First-principles data

We ran HSEsol on ordered Ga0.5Al0.5Sb (I-42d, tetragonal) and found that its formation enthalpy is -0.24 eV/atom.
When HLiO (P4/nmm, tetragonal) is calculated with HSE06+D3, the formation enthalpy is -1.66 eV/atom. Experimentally, HLiO (P4/nmm) has a formation enthalpy of -487.23 kJ/mol (298 K).
We ran r2SCAN+rVV10 on LiSb4Te7 (P3m1, trigonal) and found that its formation enthalpy is -0.18 eV/atom.
When Ba2MnTiO5 (Ima2) is calculated with r2SCAN+U, the formation enthalpy is -2.96 eV/atom.
When Ge2O7Y2 (P4_32_12, tetragonal) is calculated with r²SCAN, the formation enthalpy is -2.85 eV/atom.
When InNb3O9 (P2_1/m, monoclinic) is calculated with r²SCAN, the formation enthalpy is -2.65 eV/atom.
We ran r²SCAN on A15 IrTi3 and found that its formation enthalpy is -0.61 eV/atom.
When GeSiTi (Cmcm, orthorhombic) is calculated with r²SCAN, the formation enthalpy is -0.47 eV/atom.
We ran r²SCAN on Pu2Si3 (Fmmm, orthorhombic) and found that its formation enthalpy is -0.53 eV/atom.
We ran r2SCAN0 on Ga4O9Sr3 (P-1, triclinic) and found that its formation enthalpy is -2.58 eV/atom.
We ran r2SCAN+U on O5Ti2Y (Pmn2_1, orthorhombic) and found that its formation enthalpy is -3.44 eV/atom.
We ran r²SCAN on C1b CoMnSb and found that its formation enthalpy is -0.14 eV/atom.